Computed values

CaZrRh6Si4 [P6/mmm] | WC (remark: doubtful) | density of electronic states g(E) within roughly 0.4 eV on either side of the Fermi level: 0.371 states/eV per atom